Computed values

- BaNb2N4 (010) surface (space group Cc), outermost layer N, subsurface Nb, from the bulk band edges: DFT (r2SCAN) ionization potential 4.73 eV
- GdBi2O4Cl (114) surface (space group P4/mmm), outermost layer BiO2, subsurface GdCl, from the bulk band edges: DFT (r2SCAN) ionization potential 5.69 eV
- Ga4NbO8 (10-1) surface (space group C2/m), outermost layer O, subsurface Ga, O and Ga, from the bulk band edges: DFT (r2SCAN) ionization potential 4.30 eV
- half-Heusler TiIrSb (100) surface, outermost layer half a layer of Ir, subsurface TiSb, from the bulk band edges: DFT (r2SCAN) ionization potential 4.56 eV
- tetragonal inverse spinel Mg2SnO4 (100) surface, outermost layer half a layer of O, subsurface half a layer of Mg, half a layer of O and MgSn, from the bulk band edges: DFT (r2SCAN) ionization potential 6.80 eV
- Ba6Te2Se3S (11-2) surface (space group C2/m), outermost layer Ba6Te2Se3S, subsurface Ba6Te2Se3S, from the bulk band edges: r²SCAN+rVV10 ionization potential 4.48 eV
- Cu2GaBSe4 (space group I-4), (110) surface, ending in Se over CuGa, from the bulk band edges: DFT (r2SCAN) ionization potential 5.06 eV
- Ba2GeP2 (11-1) surface (space group P2_1/c), outermost layer P, subsurface Ba, from the bulk band edges: r²SCAN+rVV10 ionization potential 2.99 eV
- La3BiSe6 (110) surface (space group Cmc2_1), outermost layer Se, subsurface La, from the bulk band edges: hybrid DFT (HSE06) ionization potential 5.68 eV
- stannite Ag2ZnSnS4 (101) surface, outermost layer Ag, subsurface S, from the bulk band edges: DFT (r2SCAN) ionization potential 6.04 eV
- Na2Ta4O11 (10-14) surface (space group R-3c), outermost layer 2 O, subsurface Ta2O, from the bulk band edges: DFT (r2SCAN) ionization potential 7.83 eV
- Ag3Cu3P2S8 (space group P1), (01-1) surface, ending in AgS over AgS and Cu, from the bulk band edges: hybrid DFT (HSE06) ionization potential 5.65 eV
- La3Y13O24 (001) surface (space group C2), outermost layer La3YO6, subsurface YO2, from the bulk band edges: hybrid DFT (HSE06) ionization potential 4.86 eV
- Ba2Ag2NiO2Se2 (105) surface (space group I4/mmm), outermost layer half a layer of O, subsurface Ag, from the bulk band edges: hybrid DFT (HSE06) ionization potential 4.39 eV
- TaVO4 (110) surface (space group C2/m), outermost layer O, subsurface O and V, from the bulk band edges: r²SCAN+U ionization potential 5.41 eV
- MnFeF5 (11-2) surface (space group C2/c), outermost layer 2 F, subsurface F, from the bulk band edges: r²SCAN+U ionization potential 7.04 eV